{"compound": "Ca3Pt8Cu", "space_group": "R3m", "method": "r²SCAN", "interband ε2 at 0.5 eV": 77, "interband ε2 at 0.75 eV": 53, "interband ε2 at 1 eV": 28, "interband ε2 at 1.25 eV": 39, "interband ε2 at 1.5 eV": 28, "interband ε2 at 2 eV": 16}
{"compound": "SrGa7", "space_group": "C2/m", "method": "r²SCAN", "interband ε2 at 3 eV": 19, "interband ε2 at 5 eV": 3.8}